Simulation summary

Task: estimate the HSE06+D3(BJ) result for a Mo vacancy near the interface of h-BN on monolayer MoS2 (3.1 Å into the monolayer MoS2 from interface 2, at a site bonded to 6 S) (remark: one site in one model; the carrier is trapped on other atoms nearby; this method missed its lab check).
Answer: isotropic 95Mo hyperfine parameter at the most spin-polarized atom in charge state -3 30.9 MHz